MnFeIrAl [F-43m], 193Ir Mössbauer effect; r2SCAN; quadrupolar splitting for Ir: 0.66 mm/s; Vzz(Ir): 4.28 ×10²¹ V/m²; (Vxx − Vyy)/Vzz at the Ir site: 0.00
Rh2AuAl [P4/mmm], 197Au Mössbauer effect; r2SCAN; quadrupolar splitting for Au: 0.12 mm/s; Vzz(Au): 1.09 ×10²¹ V/m²; (Vxx − Vyy)/Vzz at the Au site: 0.00
TiIrIn [C2/m], 193Ir Mössbauer effect; r2SCAN; quadrupolar splitting for Ir: -4.75 mm/s; Vzz(Ir): -30.6 ×10²¹ V/m²; (Vxx − Vyy)/Vzz at the Ir site: 0.18
Nb2IrS6 [C2/m], 193Ir Mössbauer effect; r2SCAN+rVV10; quadrupolar splitting for Ir: 1.74 mm/s; Vzz(Ir): 11.3 ×10²¹ V/m²; (Vxx − Vyy)/Vzz at the Ir site: 0.11
Ti3MnIr4 [P4/mmm], 193Ir Mössbauer effect; r2SCAN; quadrupolar splitting for Ir: -1.51 mm/s; Vzz(Ir): -8.64 ×10²¹ V/m²; (Vxx − Vyy)/Vzz at the Ir site: 0.94
LaNiIrGe2 [I-4m2], 193Ir Mössbauer effect; r2SCAN; quadrupolar splitting for Ir: -2.11 mm/s; Vzz(Ir): -13.7 ×10²¹ V/m²; (Vxx − Vyy)/Vzz at the Ir site: 0.00
Mg6IrZn12 [R-3], 193Ir Mössbauer spectrum; r2SCAN; quadrupolar splitting for Ir: -1.39 mm/s; Vzz(Ir): -9.03 ×10²¹ V/m²; (Vxx − Vyy)/Vzz at the Ir site: 0.00
Ca4AuGa [C2/c], 197Au Mössbauer effect; r2SCAN; quadrupolar splitting for Au: 1.94 mm/s; Vzz(Au): 18.2 ×10²¹ V/m²; (Vxx − Vyy)/Vzz at the Au site: 0.17
Ca4PdAgAu2 [R-3m], 197Au Mössbauer spectrum; r2SCAN; quadrupolar splitting for Au: 0.07 mm/s
Ca3Au2Ge3 [Cmcm], 197Au Mössbauer effect; r2SCAN; quadrupolar splitting for Au: 3.18 mm/s; Vzz(Au): 29.6 ×10²¹ V/m²; (Vxx − Vyy)/Vzz at the Au site: 0.26
IrTe5 [C2/m], 193Ir Mössbauer effect; r2SCAN+rVV10; quadrupolar splitting for Ir: 1.65 mm/s; Vzz(Ir): 9.64 ×10²¹ V/m²; (Vxx − Vyy)/Vzz at the Ir site: 0.84
Pd8AuGe2 [Immm], 197Au Mössbauer effect; r2SCAN; quadrupolar splitting for Au: 0.32 mm/s; Vzz(Au): 2.97 ×10²¹ V/m²; (Vxx − Vyy)/Vzz at the Au site: 0.12